An arsenic substitutional on oxygen (As_O) (site 3 of 3) in FInMoO4 (No. 12) (substituted fraction x = 1/16) was studied in HSE06, where its substitutional energy equals 4.93 eV. The (110) surface of CoNi2Te2 (Ibam) (10.3 Å film) was studied in PBEsol, where its mean density of states in a window of roughly ±0.2 eV centred on E_F equals 0.751 states/eV per atom. The (010) surface of CaZrO3 (Cmcm) (15.5 Å film) was studied in LDA, where its ionisation energy equals 3.44 eV. The (100) surface of LaScAl2O6 (lanthanum scandium aluminum oxide) (No. 44) (film thickness 7.9 Å) was studied in PBEsol (remark: doubtful: the cell's symmetry or starting geometry may have kept it from a lower structure), where its ionisation energy equals 6.30 eV.